optB88-vdW//rev-vdW-DF2 gives the elementary step COH* + * → CO* + H* on Ru(10$\bar{1}$1) (remark: not checked against measurements) a reaction energy (each species adsorbed separately) of -0.60 eV.
RPBE//rev-vdW-DF2 gives splitting of chemisorbed PH$_{3}$ into adsorbed PH$_{2}$ and a hydrogen adatom on Al-terminated RuAl(100) (remark: not checked against measurements) a reaction energy (each species adsorbed separately) of -0.75 eV.
RPBE//rev-vdW-DF2 gives the surface dissociation step HfHCl* + * → HfH* + Cl* on Hf/N-terminated HfN(100) (remark: this method puts whole depositions too far uphill; the program warned about an electronic state) a reaction energy (each species adsorbed separately) of 0.76 eV.
rev-vdW-DF2//r²SCAN+rVV10 predicts that the reaction CF3COOH → C2OF3* + O* + H* (in which further bonds part too) on clean W(110) surface (lateral cell area: 1.13 nm²) (remark: not checked against measurements; other bonds change too) has a reaction energy (from the separated reactants to the adsorbed products, with the surface annealed) of -4.83 eV.
rev-vdW-DF2//r²SCAN+rVV10 gives the reaction HfCl4 → HfCl3* + Cl* at a full inhibitor layer of pyridine (bound by pyridine → C5H4N* + H*; 3.8 per nm²), less one molecule per cell, on clean C54-TiSi$_{2}$(001) surface (lateral cell area: 1.57 nm²) (remark: not checked against measurements; the slab has a lower form) a reaction energy (from the separated reactants to the adsorbed products) of -0.35 eV.
RPBE//rev-vdW-DF2 predicts that decomposition of adsorbed CH$_{3}$N(CH$_{2}$)CH$_{2}$ to adsorbed CH$_{3}$NCH$_{2}$ and adsorbed CH$_{2}$ on Al/Sc-terminated Al$_{3}$Sc(111) (remark: not checked against measurements) has a reaction energy (each species adsorbed separately) of -0.74 eV.
HSE06-D3(BJ)//r²SCAN+rVV10 predicts that the reaction Cl* + H* → HCl(g) (recombinative desorption) at neighbouring atoms of two dimers in one row (Si-Cl and Sn-H) on otherwise clean Si(001)-2×1 (2.36 nm² cell) (remark: not checked against measurements; a state with two lone dangling bonds may have a lower, spin-polarized form) has a reaction energy (to the separated products) of 1.83 eV, a reaction energy (to the adsorbed products, before desorption) of 1.75 eV and a desorption energy of the gaseous product of 0.09 eV.
RPBE//rev-vdW-DF2 predicts that the splitting of surface-bound C$_{2}$H$_{2}$ into 2 surface-bound CH fragments on aluminum-terminated Al$_{3}$Ta(110) (remark: not checked against measurements) has a reaction energy (each species adsorbed separately) of 0.25 eV.
rev-vdW-DF2 gives TiCl$_{4}$(ads) → TiCl$_{3}$(ads) + Cl(ads) on TiSi(210) (Si termination, b < c < a setting) (remark: this method puts whole depositions too far uphill) a reaction energy (each species adsorbed separately) of -0.14 eV.
RPBE//rev-vdW-DF2 gives the reaction AlH(dmap)* → Al(dmap)* + H* on Al/Ni-terminated NiAl(110) (dmap: 1-dimethylamino-2-propoxide) (remark: this method puts whole depositions too far uphill) a reaction energy (each species adsorbed separately) of -0.28 eV.
r²SCAN+rVV10//rev-vdW-DF2 gives the reaction Al(CH3)2Br* → Al(CH3)2* + Br* on Mo(321) (remark: this method puts whole depositions too far uphill) a reaction energy (each species adsorbed separately) of -0.69 eV.
optB88-vdW//rev-vdW-DF2 gives the reaction NiCl2* + SiCl3* → NiCl* + SiCl4* on Ni/Si-terminated NiSi(111) (remark: this method puts whole depositions too far uphill) a reaction energy (each species adsorbed separately) of 0.76 eV.